{"compound": "CaCuAu", "space_group": "P-6m2, hexagonal", "method": "r²SCAN", "optical reflectivity R at 450 nm [%]": 46, "optical reflectivity R at 550 nm [%]": 52, "optical reflectivity R at 633 nm [%]": 55, "optical reflectivity R at 650 nm [%]": 54}
{"compound": "Y2IrAgAl4", "space_group": "Amm2, orthorhombic", "method": "r²SCAN", "optical reflectivity R at 450 nm [%]": 47, "optical reflectivity R at 550 nm [%]": 52, "optical reflectivity R at 633 nm [%]": 58, "optical reflectivity R at 650 nm [%]": 58}
{"compound": "Cu3Sn", "space_group": "Pm-3m, cubic", "method": "r²SCAN", "optical reflectivity R at 450 nm [%]": 54, "optical reflectivity R at 550 nm [%]": 77, "optical reflectivity R at 633 nm [%]": 83, "optical reflectivity R at 650 nm [%]": 83}
{"compound": "Eu2O2Te", "space_group": "I4/mmm, tetragonal", "method": "r²SCAN", "optical reflectivity R at 450 nm [%]": 13, "optical reflectivity R at 550 nm [%]": 8, "optical reflectivity R at 633 nm [%]": 7, "optical reflectivity R at 650 nm [%]": 12}
{"compound": "HfRhIrAl", "space_group": "I-4m2", "method": "r²SCAN", "optical reflectivity R at 450 nm [%]": 41, "optical reflectivity R at 550 nm [%]": 46, "optical reflectivity R at 633 nm [%]": 56, "optical reflectivity R at 650 nm [%]": 58}
{"compound": "HfTi2Al5", "space_group": "I4/mmm, tetragonal", "method": "r²SCAN", "optical reflectivity R at 450 nm [%]": 52, "optical reflectivity R at 550 nm [%]": 55, "optical reflectivity R at 633 nm [%]": 59, "optical reflectivity R at 650 nm [%]": 59}
{"compound": "Ni8Pt", "space_group": "I4/mmm", "method": "r²SCAN", "optical reflectivity R at 450 nm [%]": 69, "optical reflectivity R at 550 nm [%]": 70, "optical reflectivity R at 633 nm [%]": 71, "optical reflectivity R at 650 nm [%]": 71}
{"compound": "Zr4Ga3Ge", "space_group": "Pmm2, orthorhombic", "method": "r²SCAN", "optical reflectivity R at 450 nm [%]": 43, "optical reflectivity R at 550 nm [%]": 46, "optical reflectivity R at 633 nm [%]": 47, "optical reflectivity R at 650 nm [%]": 48}
{"compound": "Na3CuAs3", "space_group": "C2/m, monoclinic", "method": "r²SCAN", "optical reflectivity R at 450 nm [%]": 30, "optical reflectivity R at 550 nm [%]": 28, "optical reflectivity R at 633 nm [%]": 33, "optical reflectivity R at 650 nm [%]": 32}
{"compound": "HfGa2Al", "space_group": "I-4m2, tetragonal", "method": "r²SCAN", "optical reflectivity R at 450 nm [%]": 59, "optical reflectivity R at 550 nm [%]": 51, "optical reflectivity R at 633 nm [%]": 47, "optical reflectivity R at 650 nm [%]": 47}
{"compound": "Pd5SnBi", "space_group": "P4/mmm, tetragonal", "method": "r²SCAN", "optical reflectivity R at 450 nm [%]": 54, "optical reflectivity R at 550 nm [%]": 60, "optical reflectivity R at 633 nm [%]": 63, "optical reflectivity R at 650 nm [%]": 64}
{"compound": "Rh2FeSi", "space_group": "Cmcm, orthorhombic", "method": "r²SCAN", "optical reflectivity R at 450 nm [%]": 50, "optical reflectivity R at 550 nm [%]": 52, "optical reflectivity R at 633 nm [%]": 53, "optical reflectivity R at 650 nm [%]": 53}
{"compound": "Mg4Rh2AlSi", "space_group": "P-6m2, hexagonal", "method": "r²SCAN", "optical reflectivity R at 450 nm [%]": 58, "optical reflectivity R at 550 nm [%]": 54, "optical reflectivity R at 633 nm [%]": 51, "optical reflectivity R at 650 nm [%]": 52}
{"compound": "CsTe2O6", "space_group": "Fd-3m, cubic", "method": "r²SCAN", "optical reflectivity R at 450 nm [%]": 4, "optical reflectivity R at 550 nm [%]": 1, "optical reflectivity R at 633 nm [%]": 31, "optical reflectivity R at 650 nm [%]": 37}
{"compound": "Ga2Al5", "space_group": "C2/c, monoclinic", "method": "r²SCAN", "optical reflectivity R at 450 nm [%]": 92, "optical reflectivity R at 550 nm [%]": 92, "optical reflectivity R at 633 nm [%]": 91, "optical reflectivity R at 650 nm [%]": 91}
{"compound": "Y2RuSnSi", "space_group": "C2/m", "method": "r²SCAN", "optical reflectivity R at 450 nm [%]": 46, "optical reflectivity R at 550 nm [%]": 44, "optical reflectivity R at 633 nm [%]": 44, "optical reflectivity R at 650 nm [%]": 43}
{"compound": "In2Ga2Ge", "space_group": "P4/mbm, tetragonal", "method": "r²SCAN", "optical reflectivity R at 450 nm [%]": 84, "optical reflectivity R at 550 nm [%]": 84, "optical reflectivity R at 633 nm [%]": 85, "optical reflectivity R at 650 nm [%]": 85}
{"compound": "LaMgRu2Ge2", "space_group": "P4mm", "method": "r²SCAN", "optical reflectivity R at 450 nm [%]": 46, "optical reflectivity R at 550 nm [%]": 49, "optical reflectivity R at 633 nm [%]": 47, "optical reflectivity R at 650 nm [%]": 47}
{"compound": "BaPt2", "space_group": "P6/mmm", "method": "r²SCAN", "optical reflectivity R at 450 nm [%]": 48, "optical reflectivity R at 550 nm [%]": 46, "optical reflectivity R at 633 nm [%]": 48, "optical reflectivity R at 650 nm [%]": 48}
{"compound": "La2MgSn9", "space_group": "P4/mmm", "method": "r²SCAN", "optical reflectivity R at 450 nm [%]": 70, "optical reflectivity R at 550 nm [%]": 76, "optical reflectivity R at 633 nm [%]": 79, "optical reflectivity R at 650 nm [%]": 79}
{"compound": "ZrRhGa4", "space_group": "Cmcm, orthorhombic", "method": "r²SCAN", "optical reflectivity R at 450 nm [%]": 55, "optical reflectivity R at 550 nm [%]": 57, "optical reflectivity R at 633 nm [%]": 57, "optical reflectivity R at 650 nm [%]": 57}
{"compound": "YAuGa3", "space_group": "I-4m2, tetragonal", "method": "r²SCAN", "optical reflectivity R at 450 nm [%]": 61, "optical reflectivity R at 550 nm [%]": 57, "optical reflectivity R at 633 nm [%]": 54, "optical reflectivity R at 650 nm [%]": 55}
{"compound": "NbRu6Ga5", "space_group": "Cmmm, orthorhombic", "method": "r²SCAN", "optical reflectivity R at 450 nm [%]": 50, "optical reflectivity R at 550 nm [%]": 47, "optical reflectivity R at 633 nm [%]": 40, "optical reflectivity R at 650 nm [%]": 40}
{"compound": "Ti2NiCu", "space_group": "P4/mmm, tetragonal", "method": "r²SCAN", "optical reflectivity R at 450 nm [%]": 44, "optical reflectivity R at 550 nm [%]": 39, "optical reflectivity R at 633 nm [%]": 39, "optical reflectivity R at 650 nm [%]": 41}